La2ZrRh4Sb3 (P-4m2), neutral Zr-on-Rh antisite (site 3 of 3), 30-atom cell / WC / density of states within about 0.4 eV of the Fermi level 0.785 states/eV per atom
Fe2Ru3CoAl6 (Amm2) / r²SCAN+rVV10 / density of states within about 0.4 eV of the Fermi level 0.408 states/eV per atom / spin polarisation near the Fermi level -45.21 % / largest spin moment on one atom 2.346 μB